TiNbMo intermetallic (Imma, orthorhombic) / r2SCAN+SOC / density of states within about 0.2 eV of the Fermi level: 1.082 states/eV per atom